First-principles data

Within optB88-vdW, triclinic zirconium gold chloride (ZrAuCl6) in P-1 is found to have a density of states within about 0.2 eV of the Fermi level of 0.569 states/eV per atom.
tetragonal scandium rhodium nickel boride (ScRh2NiB) in P4/mmm was studied in TPSS, where its density of states within about 0.2 eV of the Fermi level equals 0.060 states/eV per atom.
Within SCAN+rVV10, hexagonal Sr-Ag compound SrAg5 in P6/mmm ((11-20)-plane biaxial strain: +3%, cell clamped out of plane) is found to have a density of states within about 0.2 eV of the Fermi level of 0.382 states/eV per atom, an energy relative to the unstrained cell of 18.50 meV/atom and a mean in-plane stress, positive in tension of 4.785 GPa.
tetragonal V-Ti-Rh compound V3TiRh2 in P4mm was studied in DFT-r2SCAN, where its density of states within about 0.2 eV of the Fermi level equals 1.197 states/eV per atom.
Within HSE12s, orthorhombic Ti-Mo-Ru compound TiMo2Ru in Immm is found to have a density of states within about 0.2 eV of the Fermi level of 0.488 states/eV per atom and a mean Fermi velocity of 6.832 10⁵ m/s.
tetragonal yttrium gold nickel germanide (YAuNiGe2) in I-4m2 (with the lattice vectors of YCuNiGe2) was studied in OFR2, where its density of states within about 0.2 eV of the Fermi level equals 0.377 states/eV per atom.
Within DFT-PBEsol, TaOsP in P-62m is found to have a density of states within about 0.2 eV of the Fermi level of 0.775 states/eV per atom, a shear modulus (Hill average) of 101.0 GPa, a Young's modulus (Hill average) of 272.1 GPa, an elastic constant C11 of 498.4 GPa, an elastic constant C12 of 218.2 GPa and an elastic constant C13 of 224.2 GPa.
trigonal indium gallium telluride (In2GaTe3) in P-3m1 (biaxially strained by +2% in the (0001) plane) was studied in SCAN, where its density of states within about 0.2 eV of the Fermi level equals 0.380 states/eV per atom.
trigonal Sc3SbBi2 in P-3m1 (with the lattice vectors of Y3SbBi2) was studied in DFT-HSE06, where its density of states within about 0.2 eV of the Fermi level equals 0.104 states/eV per atom.
Within MS-PBEl, trigonal Ga2PBi in P3m1 is found to have a density of states within about 0.2 eV of the Fermi level of 0.146 states/eV per atom.
ScAlGa in I4/mmm was studied in DFT (LDA), where its density of states within about 0.2 eV of the Fermi level equals 0.494 states/eV per atom.
monoclinic TaSn2Se4Te2 in C2/m (biaxially strained by +0.5% in the (001) plane) was studied in HSE06+D3(BJ), where its density of states within about 0.2 eV of the Fermi level equals 0.205 states/eV per atom, its energy relative to the unstrained cell equals 0.295 meV/atom and its mean in-plane stress, positive in tension equals 0.340 GPa.
Within r²SCAN+rVV10, MgCo2B2 in I4/mmm is found to have a density of states within about 0.2 eV of the Fermi level of 0.235 states/eV per atom.
tetragonal Mg-Au-Zn compound MgAuZn2 in P4/mmm was studied in vdW-DF2, where its density of states within about 0.2 eV of the Fermi level equals 0.307 states/eV per atom, its mean Fermi velocity equals 11.65 10⁵ m/s, its Drude plasma energy (mean over directions) equals 9.109 eV, its Drude plasma energy (in the basal plane) equals 9.231 eV, its Drude plasma energy (along c) equals 8.860 eV and its resistivity times mean free path, ρλ (mean over directions) equals 7.779 10⁻¹⁶ Ω m².
Within r²SCAN+D3(BJ), zinc-blende SnGe is found to have a density of states within about 0.2 eV of the Fermi level of 0.014 states/eV per atom.
Er2SbO2 in I4/mmm (on the lattice of La2SbO2) was studied in DFT-HSE06, where its density of states within about 0.2 eV of the Fermi level equals 0.125 states/eV per atom, its spin polarisation near the Fermi level equals -0.30 % and its largest spin moment on one atom equals 2.975 μB.
Within DFT-r2SCAN, Zn3Ga2 in P-3m1 is found to have a density of states within about 0.2 eV of the Fermi level of 0.299 states/eV per atom.
cubic iron tin germanide (Fe2SnGe) in Fm-3m (with the lattice vectors of Fe2AlGe) was studied in DFT-PBEsol, where its density of states within about 0.2 eV of the Fermi level equals 0.583 states/eV per atom, its mean Fermi velocity equals 1.889 10⁵ m/s and its largest spin moment on one atom equals 0.000 μB.
tetragonal yttrium nickel copper carbide (Y2NiCuC) in P4/mmm was studied in DFT-HSE06, where its density of states within about 0.2 eV of the Fermi level equals 0.483 states/eV per atom, its shear modulus (Hill average) equals 48.56 GPa, its Young's modulus (Hill average) equals 126.3 GPa, its elastic constant C11 equals 201.4 GPa, its elastic constant C12 equals 35.49 GPa and its elastic constant C13 equals 62.40 GPa.
HfNb2MoO6 in R3 was studied in DFT-PBEsol (remark: doubtful: two programs disagree under PBEsol), where its density of states within about 0.2 eV of the Fermi level equals 0.282 states/eV per atom and its largest spin moment on one atom equals 0.739 μB.
MoPt in Pmma was studied in DFT-PBEsol, where its density of states within about 0.2 eV of the Fermi level equals 0.721 states/eV per atom, its mean Fermi velocity equals 3.758 10⁵ m/s, its Drude plasma energy (mean over directions) equals 5.120 eV and its resistivity times mean free path, ρλ (mean over directions) equals 9.052 10⁻¹⁶ Ω m².
Sc3C2 in P-3m1 (at 5 GPa) was studied in DFT-r2SCAN, where its density of states within about 0.2 eV of the Fermi level equals 0.483 states/eV per atom.
Zr2AgAuZn2 in P-6m2 was studied in DFT-r2SCAN, where its density of states within about 0.2 eV of the Fermi level equals 0.548 states/eV per atom.
Within PBEsol+SOC, Rh2CuAl in I4/mmm (on the lattice of Pt2CuAl) is found to have a density of states within about 0.2 eV of the Fermi level of 1.069 states/eV per atom.
3R-NbSe2 in R3m (-1% biaxial strain in the (0001) plane) was studied in HSE12s, where its density of states within about 0.2 eV of the Fermi level equals 0.743 states/eV per atom and its mean Fermi velocity equals 2.868 10⁵ m/s.
Within DFT-PBEsol, cubic Ir-Pt-Cu-Ga compound IrPtCuGa in F-43m is found to have a density of states within about 0.2 eV of the Fermi level of 0.352 states/eV per atom, a mean Fermi velocity of 6.066 10⁵ m/s, a shear modulus (Hill average) of 70.31 GPa, a Young's modulus (Hill average) of 192.1 GPa, an elastic constant C11 of 283.1 GPa and an elastic constant C12 of 217.4 GPa.
CaPdRhP2 in I-4m2 was studied in WC, where its density of states within about 0.2 eV of the Fermi level equals 0.529 states/eV per atom.
Within LAK, tetragonal barium palladium tin silicide (BaPdSnSi2) in I4mm (under +3% shear between [001] and [110]) is found to have a density of states within about 0.2 eV of the Fermi level of 0.346 states/eV per atom.
monoclinic Nb-Pd compound Nb4Pd in C2/m was studied in DFT-HSE06, where its density of states within about 0.2 eV of the Fermi level equals 0.661 states/eV per atom.
rutile-type RuO2 (biaxially strained by +1% in the (110) plane) was studied in DFT-r2SCAN, where its density of states within about 0.2 eV of the Fermi level equals 0.504 states/eV per atom, its Drude plasma energy (mean over directions) equals 3.364 eV, its resistivity times mean free path, ρλ (mean over directions) equals 14.41 10⁻¹⁶ Ω m², its energy relative to the unstrained cell equals 4.397 meV/atom and its mean in-plane stress, positive in tension equals 6.686 GPa. Experimentally, unstrained RuO2 (P42/mnm) has a plasma energy of 5.22 eV (Drude term of Drude-Lorentz fit, bulk).
Within DFT-r2SCAN, hexagonal GaTi4C2P in P-6m2 is found to have a density of states within about 0.2 eV of the Fermi level of 0.473 states/eV per atom.
Within DFT-HSE06, orthorhombic Y-Ni-Sn compound Y2Ni2Sn in Immm is found to have a density of states within about 0.2 eV of the Fermi level of 0.425 states/eV per atom.